With HSE06-D3(BJ)//r²SCAN+rVV10 with a CCSD(T) cluster correction, we obtain for the etch step (*Si)3Si• + HBr(g) → (*Si)3SiBr + H(g) (the dangling bond taking Br from HBr) on Si(111) with a single hydrogen atom chemisorbed on each first-layer silicon atom (supercell cross-section 1.15 nm²) (remark: this method missed its lab check on barriers; semilocal DFT tends to lower or remove radicals' barriers) an activation barrier (from the adsorbed state) of 0.58 eV, a transition-state energy (relative to the separated reactants) of 0.46 eV, a reverse barrier (from the adsorbed products) of 0.27 eV and an overall barrier (largest rise from any state to a later one, desorption included) of 0.58 eV. With scalar-relativistic LDA, we obtain for an isolated pair of neutral O and Ge atoms (lowest electronic state found, relative to the separate atoms) (remark: not checked against measurements) an interaction energy (0.45 Å apart) of 695.7 eV, an interaction energy (0.5 Å apart) of 504.7 eV, an interaction energy (0.6 Å apart) of 281.5 eV, an interaction energy (0.7 Å apart) of 166.4 eV, an interaction energy (0.8 Å apart) of 99.46 eV and an interaction energy (0.9 Å apart) of 55.91 eV. Calculations on AlMe2Cl adsorbed on bare rutile GeO2(110) (coverage 0.93 per nm², intact) with r²SCAN+rVV10 (remark: not checked against measurements; depends on the slab's thickness; at best metastable, as a reacted form is lower in r2SCAN+rVV10) yield an adsorption energy (against half a free [AlMe2Cl]2 molecule) of -1.66 eV. Calculations on a free-standing HfO₂ slab (parent phase: polar orthorhombic Pca21, orientation: (111), cation layers: 3) (polar c axis, 45 Å² surface cell with 4 H₂O adsorbed per face and 1 H⁺ moved from the P+ face to the P− face) with one-shot HSE06 on r²SCAN+rVV10 orbitals and geometries (remark: not checked against measurements) yield a surface energy (mean of both faces, relative to the crystal and free H2O at 0 K) of -0.21 J/m², an energy relative to the bulk monoclinic (P21/c) phase and free H2O at 0 K of -24.5 meV per cation, an energy of the crystal that it was cut from relative to the bulk monoclinic (P21/c) phase of 71.9 meV per cation and an energy change from the bare film (per cell, taking up H2O, negative if favorable) of -8.388 eV. With rev-vdW-DF2, we obtain for the reaction Ni(Me-amd)2(g) + 2 Al(CH3)3(g) → Ni(s) + 2 Al(Me-amd)(CH3)2(g) + 1/3 C2H2(g) + 4/3 CH4(g) (Me-amd: N,N'-dimethylacetamidinate) (remark: this method missed its lab check, putting depositions too far uphill) an electronic reaction energy of -3.78 eV, a reaction free energy with each gas at 1 bar (200 °C) of -3.95 eV, a reaction free energy with each gas at 1 bar (300 °C) of -4.00 eV and a reaction free energy with each gas at 1 bar (400 °C) of -4.04 eV. With ωB97M-V/C-PCM//B3LYP-D4, we obtain for the aqueous cleavage of the Si-Si bond of Si(NH2)3-SiH3 (a cluster model of silicon-rich nitride) by HF (3 additional explicit water molecules, 1 M etchant, associative mechanism) (remark: this method missed its lab check) a Gibbs energy of the reactant complex relative to the separated reactants (25 °C) of 14.8 kJ/mol, a Gibbs energy of the first transition state relative to the separated reactants (Si-O forms, 25 °C) of 30.6 kJ/mol, a Gibbs energy of the first intermediate relative to the separated reactants (adduct, 25 °C) of 1.7 kJ/mol, a Gibbs energy of the second transition state relative to the separated reactants (2 H transfers, 25 °C) of 27.7 kJ/mol, a Gibbs energy of the second intermediate relative to the separated reactants (adduct, 25 °C) of -0.8 kJ/mol and a Gibbs energy of the third transition state relative to the separated reactants (2 H transfers, 25 °C) of 10.9 kJ/mol. Calculations on the gas-phase dissociation InMe2(SH) → InMe(SH) + CH3 with B2GP-PLYP-D3(BJ)//ωB97X-D3(BJ) (remark: not checked against measurements) yield a bond dissociation energy at 0 K of 2.60 eV. Calculations on the gas-phase reaction CHCl3 → CCl3 + H with CCSD(T)//PBE0-D3(BJ) yield a bond dissociation enthalpy at 298 K of 391.7 kJ/mol. With rev-vdW-DF2, we obtain for substitutional Ta–Se vacancy complex, with Ta at the Mo site, in freestanding monolayer 2H-MoSe₂ (remark: such values missed their lab check) a transition level above valence band (0/-1) of 0.40 eV, a transition level below conduction band (0/-1) of 1.09 eV, a transition level relative to the vacuum level (0/-1) of -5.13 eV, a transition level above valence band (-1/-2) of 2.24 eV, a transition level below conduction band (-1/-2) of -0.74 eV and a transition level relative to the vacuum level (-1/-2) of -3.30 eV. With ωB97M-V/SMD//B3LYP-D4, we obtain for the second intermediate in the aqueous cleavage of the Si-Si bond of SiH(SiH3)2-SiH3 (a cluster model of silicon) by NH2O⁻ (3 further explicit waters, etchant at 1 mol/L, associative path; at this point: with the bond broken and a new group on the center) a Si-Si Wiberg bond order (bond to the leaving group) of 0.04, an intrinsic atomic orbital charge on the central Si of 0.62 e, an intrinsic atomic orbital charge on the leaving Si of -0.26 e and a Si-O Wiberg bond order (new bond) of 0.66. With r²SCAN ΔSCF on r²SCAN+rVV10 geometries, we obtain for an N atom (bonded to 2 C and Hf; N-C 1.36 to 1.46 Å, N-Hf 2.18 Å; one of 2 alike) of intact adsorbed HfCp(NMe2)3 on Ir(111) surface with a 1/4 ML (2×2) oxygen overlayer in fcc hollow sites (surface coverage 0.98 nm⁻²) (remark: not checked against measurements) a core-level N 1s binding-energy shift (relative to N bonded to 2 C and Hf in gaseous HfCp(NMe2)3, after adding the adsorbate-free surface's work function) of 0.17 eV, an initial-state part of the N 1s shift (relative to N bonded to 2 C and Hf in gaseous HfCp(NMe2)3, after adding the adsorbate-free surface's work function) of 2.58 eV and a final-state (screening) part of the N 1s shift (relative to N bonded to 2 C and Hf in gaseous HfCp(NMe2)3, after adding the adsorbate-free surface's work function) of -2.41 eV. Calculations on antipolar orthorhombic (Pbca) Hf0.5Zr0.5O2 with Te on 6.25% of the cation sites (stress-free, one quasi-random Hf15Zr15Te2O64 cell) with HSE06 on r²SCAN+rVV10 geometries (remark: not checked against measurements) yield an energy relative to the polar Pca21 phase of 0.6 meV per formula unit. With r²SCAN with HSE06 band edges, we obtain for the Se_{Ge} defect in zincblende GeSi a zero phonon line (electron capture at charge +2) of 0.75 eV. With RPBE//rev-vdW-DF2, we obtain for SiI(CH₃)₃* dissociation into SiI(CH₃)₂* and CH₃* on Cu(111) (remark: only an estimate, as no saddle converged; the reactant is unbound in this method, so this means little) an activation barrier from the adsorbed reactant of 1.52 eV. With r2SCAN, we obtain for a Zn atom (bonded to 4 O; 3.30 Å from the defect) at interstitial H (charge +1; as a hydroxyl; nearest metals In at 2.5 Å, Zn at 2.5 Å, Zn at 2.5 Å, Ga at 2.9 Å and In at 3.2 Å) in amorphous 1:1:2 indium-gallium-zinc oxide (remark: such values missed their lab check; a learned potential made the glass) a quadrupole coupling C_Q of ⁶⁷Zn of 28.2 MHz and a field-gradient asymmetry η of 0.26. Calculations on *SiCl₄ → *SiCl₃ + *Cl on TaSi₂(101̄2) (Si-terminated) with RPBE//rev-vdW-DF2 yield an energy of the transition state relative to the gas-phase reactant of 1.01 eV. With HSE06 on r²SCAN+rVV10 geometries, we obtain for calcium- and silicon-codoped wurtzite AlN, with 25% and 25% of cation sites occupied, respectively (0 GPa, one Al₂₄Ca₁₂Si₁₂N₄₈ quasirandom supercell, spatially uniform +P to −P switching through P6_3/mmc) (remark: not checked against measurements) a switching barrier of 318.5 meV per formula unit. With DD-RSH-CAM, we obtain for Te on Sb's site in zinc-blende GaSb (F-43m) (remark: this method missed its lab check) a highest stable charge of 1 e and a lowest stable charge of 0.00 e. With r²SCAN with semicore states, we obtain for a Ga atom (bonded to 4 O at 1.82 to 1.95 Å) in amorphous 1:2:1 indium-gallium-zinc oxide (pristine structure from quench run 3) (remark: such values missed their lab check; a learned potential made the glass) a quadrupole coupling C_Q of ⁷¹Ga of 23.4 MHz. With LAK on r²SCAN geometries, we obtain for a Zn atom (neighbours O at 1.91, 1.98 and 2.06 Å; nearest metal Ga at 2.83 Å; 2.35 Å from the defect) at an O vacancy holding one H (charge 0; as H on metal; the missing O was bonded to 2 In and 2 Zn; nearest metals In at 2.1 Å, Zn at 2.4 Å, In at 2.4 Å, Zn at 2.6 Å and Ga at 4.1 Å) in low-density a-InGaZnO₄ model with ρ = 5.24 g·cm⁻³ (remark: not checked against measurements; a learned potential made the glass; the isotropic part lacks core polarization; this form is never the stable one in HSE06) an isotropic ⁶⁷Zn hyperfine coupling of 62.6 MHz, a principal ⁶⁷Zn hyperfine value (smallest in size) of 54.5 MHz, a principal ⁶⁷Zn hyperfine value (middle in size) of 58.7 MHz and a principal ⁶⁷Zn hyperfine value (largest in size) of 74.5 MHz. With r²SCAN+rVV10, we obtain for tetragonal P42/nmc ZrO₂ with Sr substituting 3.12% of the cation sites and charge-compensating vacancies on 1.56% of the O sites (fully relaxed Zr₃₁SrO₆₃ supercell, one special quasi-random structure) (remark: not checked against measurements) a shortest edge of the pseudocubic cell of 5.100 Å, a middle edge of the pseudocubic cell of 5.100 Å and a longest edge of the pseudocubic cell of 5.200 Å. With r²SCAN + Landauer transport, we obtain for the (201)[010] symmetric tilt grain boundary in θ-CuAl2 (remark: this method missed its lab check on pure metals' clean boundaries; may include another fault beside the boundary) a specific resistance of 0.885 fΩ m², a mean electron reflection probability of 45.7 % and a Landauer conductance per area of 0.5157 ×10¹⁵ S/m². Calculations on the gas-phase dissociative electron attachment e⁻ + CoCl2(py) → CoCl(py)⁻ + Cl (py: pyridine) with PBE0-D3(BJ)//ωB97X-D3(BJ) (remark: not checked against measurements; a ground state's spin is unsure) yield a thermochemical threshold energy at 0 K of 2.78 eV. Calculations on an In atom (bonded to 6 O at 2.12 to 2.62 Å) in amorphous ternary oxide containing indium and zinc in a mole ratio of 1 to 1 (pristine structure from quench run 3) with r2SCAN (remark: such values missed their lab check, which had only other elements; a learned potential made the glass) yield a quadrupole coupling C_Q of ¹¹⁵In of -222 MHz and a field-gradient asymmetry η of 0.70.